Within derived from r2SCAN and from AFQMC on cohesion (with the RPA's size correction), Al4C2SeS (R3m) is found to have an E_coh/V (AFQMC) of 0.308 eV/Å³.
Within derived from r2SCAN and from AFQMC on cohesion (with the RPA's size correction), Ruddlesden-Popper Sr2TiO4 (I4/mmm) is found to have an E_coh/V (AFQMC) of 0.441 eV/Å³.
LiScO2 (I41/amd) was studied in derived from r2SCAN and from AFQMC on cohesion (with the RPA's size correction), where its E_coh/V (AFQMC) equals 0.596 eV/Å³.
BeSiAsP (Cc) was studied in derived from r2SCAN and from AFQMC on cohesion (with the RPA's size correction), where its E_coh/V (AFQMC) equals 0.229 eV/Å³.
Al4TiO8 (C2/m) was studied in derived from r2SCAN and from AFQMC on cohesion (with the RPA's size correction), where its E_coh/V (AFQMC) equals 0.634 eV/Å³.
LiSi2N3 (Cmc21) was studied in derived from r2SCAN and from AFQMC on cohesion (with the RPA's size correction), where its E_coh/V (AFQMC) equals 0.580 eV/Å³.
MgO (Fm-3m) was studied in derived from r2SCAN and from AFQMC on cohesion (with the RPA's size correction), where its E_coh/V (AFQMC) equals 0.558 eV/Å³.